With r²SCAN, we obtain for In5 Na1 Pt1 (P4/mmm, #123) an interband ε2 (3 eV) of 10 and an interband ε2 (5 eV) of 3.9. Calculations on Ba3CaNi (Pm-3m) with r²SCAN yield an interband ε2 (3 eV) of 4.2 and an interband ε2 (5 eV) of 2.5. With r²SCAN, we obtain for Mg1 Pt1 (P4/mmm, #123) an interband ε2 (3 eV) of 9.9 and an interband ε2 (5 eV) of 4.7. With r²SCAN, we obtain for Hf2 Sc1 Zr5 (I4/mmm, #139) an interband ε2 (3 eV) of 15 and an interband ε2 (5 eV) of 7.1. With r2SCAN+rVV10, we obtain for K1 Se2 Yb1 (R-3m, #166) an interband ε2 (3 eV) of 1.2 and an interband ε2 (5 eV) of 3.9. Calculations on C4 Hf1 Ta5 (C2/m, #12) with r²SCAN yield an interband ε2 (3 eV) of 14 and an interband ε2 (5 eV) of 11. Calculations on Ba2 In3 Pd4 Sn1 (P-4m2, #115) with r²SCAN yield an interband ε2 (3 eV) of 6.1 and an interband ε2 (5 eV) of 4.6. With r²SCAN, we obtain for LaFe4P12 (Im-3) an interband ε2 (3 eV) of 18 and an interband ε2 (5 eV) of 18. With r²SCAN, we obtain for Al1 Ba2 Ni2 (C2/c, #15) an interband ε2 (3 eV) of 8.7 and an interband ε2 (5 eV) of 3.7. Calculations on Ca6Mg5Al (Immm) with r²SCAN yield an interband ε2 (3 eV) of 5.9 and an interband ε2 (5 eV) of 1.9. With r²SCAN, we obtain for Ag1 In3 La1 (C2/m, #12) an interband ε2 (3 eV) of 12 and an interband ε2 (5 eV) of 5.0. With r2SCAN+rVV10, we obtain for Ag1 Bi1 Se3 (Cmcm, #63) an interband ε2 (0.5 eV) of 21, an interband ε2 (0.75 eV) of 21, an interband ε2 (1 eV) of 16, an interband ε2 (1.25 eV) of 20, an interband ε2 (1.5 eV) of 19 and an interband ε2 (2 eV) of 13. Calculations on Fe1 Mg2 Rh3 (P4/mmm, #123) with r²SCAN yield an interband ε2 (0.5 eV) of 38, an interband ε2 (0.75 eV) of 36, an interband ε2 (1 eV) of 33, an interband ε2 (1.25 eV) of 27, an interband ε2 (1.5 eV) of 28 and an interband ε2 (2 eV) of 20. Calculations on Ge1 N2 Zr3 (P63/mmc, #194) with r²SCAN yield an interband ε2 (0.5 eV) of 61, an interband ε2 (0.75 eV) of 48, an interband ε2 (1 eV) of 41, an interband ε2 (1.25 eV) of 41, an interband ε2 (1.5 eV) of 43 and an interband ε2 (2 eV) of 22. With r²SCAN, we obtain for LaAuZn2Ga (Imm2) an interband ε2 (3 eV) of 7.1 and an interband ε2 (5 eV) of 8.2. Calculations on Ba2 P1 Pd6 Sb1 (R-3m, #166) with r²SCAN yield an interband ε2 (3 eV) of 8.6 and an interband ε2 (5 eV) of 4.8. Calculations on Al2 Cu2 Zr1 (P4/nmm, #129) with r²SCAN yield an interband ε2 (0.5 eV) of 50, an interband ε2 (0.75 eV) of 36, an interband ε2 (1 eV) of 26, an interband ε2 (1.25 eV) of 15, an interband ε2 (1.5 eV) of 14 and an interband ε2 (2 eV) of 14. With r²SCAN, we obtain for Cr1 Rh3 Ti4 (P4/mmm, #123) an interband ε2 (0.5 eV) of 65, an interband ε2 (0.75 eV) of 47, an interband ε2 (1 eV) of 36, an interband ε2 (1.25 eV) of 31, an interband ε2 (1.5 eV) of 26 and an interband ε2 (2 eV) of 19. Calculations on Ag1 Rh1 Zn2 (P4/mmm, #123) with r²SCAN yield an interband ε2 (0.5 eV) of 39, an interband ε2 (0.75 eV) of 45, an interband ε2 (1 eV) of 29, an interband ε2 (1.25 eV) of 20, an interband ε2 (1.5 eV) of 15 and an interband ε2 (2 eV) of 13. Calculations on Bi4 In1 Sr2 (P-4m2, #115) with r2SCAN+rVV10 yield an interband ε2 (0.5 eV) of 36, an interband ε2 (0.75 eV) of 12, an interband ε2 (1 eV) of 4.1, an interband ε2 (1.25 eV) of 5.4, an interband ε2 (1.5 eV) of 5.2 and an interband ε2 (2 eV) of 6.1. With r²SCAN, we obtain for Al4 Mn2 Sc1 (I4/mmm, #139) an interband ε2 (3 eV) of 14 and an interband ε2 (5 eV) of 12. With r²SCAN, we obtain for Li23 Sr6 (Fm-3m, #225) an interband ε2 (3 eV) of 0.72 and an interband ε2 (5 eV) of 0.60. With r²SCAN, we obtain for CsCl-type LuZn an interband ε2 (0.5 eV) of 4.2, an interband ε2 (0.75 eV) of 6.2, an interband ε2 (1 eV) of 9.9, an interband ε2 (1.25 eV) of 19, an interband ε2 (1.5 eV) of 19 and an interband ε2 (2 eV) of 18. Calculations on As2 Ce1 Co2 (I4/mmm, #139) with r²SCAN yield an interband ε2 (3 eV) of 10 and an interband ε2 (5 eV) of 11. With r²SCAN, we obtain for KCu4S3 (P4/mmm) an interband ε2 (3 eV) of 1.5 and an interband ε2 (5 eV) of 8.8. With r²SCAN, we obtain for Ag5 Y6 Zn1 (Cmmm, #65) an interband ε2 (0.5 eV) of 64, an interband ε2 (0.75 eV) of 51, an interband ε2 (1 eV) of 25, an interband ε2 (1.25 eV) of 12, an interband ε2 (1.5 eV) of 8.4 and an interband ε2 (2 eV) of 7.7. Calculations on ZrPd6Au (P4/mmm) with r²SCAN yield an interband ε2 (3 eV) of 17 and an interband ε2 (5 eV) of 6.2. With r²SCAN, we obtain for Pt2 Sc1 Sr1 (R-3m, #166) an interband ε2 (3 eV) of 11 and an interband ε2 (5 eV) of 7.1. With r²SCAN, we obtain for Au1 Ge3 Pt4 Sr2 (P-4m2, #115) an interband ε2 (0.5 eV) of 67, an interband ε2 (0.75 eV) of 47, an interband ε2 (1 eV) of 28, an interband ε2 (1.25 eV) of 21, an interband ε2 (1.5 eV) of 17 and an interband ε2 (2 eV) of 11. Calculations on Ca1 Ir1 P2 Rh1 (C2/m, #12) with r²SCAN yield an interband ε2 (0.5 eV) of 29, an interband ε2 (0.75 eV) of 27, an interband ε2 (1 eV) of 19, an interband ε2 (1.25 eV) of 17, an interband ε2 (1.5 eV) of 16 and an interband ε2 (2 eV) of 11. With r²SCAN, we obtain for Ag1 Sc1 Y2 (Imm2, #44) an interband ε2 (3 eV) of 8.1 and an interband ε2 (5 eV) of 4.4. With r²SCAN, we obtain for Au1 In2 S1 (R-3m, #166) an interband ε2 (0.5 eV) of 42, an interband ε2 (0.75 eV) of 32, an interband ε2 (1 eV) of 30, an interband ε2 (1.25 eV) of 29, an interband ε2 (1.5 eV) of 29 and an interband ε2 (2 eV) of 18.